First-principles data

amorphous In-Ga-Zn-O (In:Ga:Zn = 10:1:1), O atom (bonded to 3 In; to 4 In without the defect; 1.78 Å from the defect) at an O vacancy (charge +2; the missing O was bonded to 3 In; nearest metals In at 1.9 Å, In at 2.2 Å, In at 2.6 Å, In at 3.5 Å and In at 3.7 Å)
functional: r2SCAN meta-GGA
remark: not checked against measurements; a learned potential made the glass; the structure isn't a minimum in HSE06; includes a lasting rearrangement of the glass; without the cell's charged background, about 0.2 eV higher per unit of positive charge; with the core hole its sign may differ
initial-state contribution to the O 1s binding energy shift from the average over O atoms in the defect-free film: 0.19 eV
initial-state ΔBE(O 1s) vs. the same atom without the defect: 0.53 eV

melt-quenched amorphous InGaZnO$_4$ (quench rate 270 K/ps), In atom (bonded to 6 O at 2.15 to 2.33 Å), defect-free, melt-quenched sample 1
functional: r2SCAN with semicore states
remark: such values missed their lab check, which had only other elements; a learned potential made the glass; the sign means little, as η is near 1
¹¹⁵In NMR quadrupolar coupling parameter C_Q: -165 MHz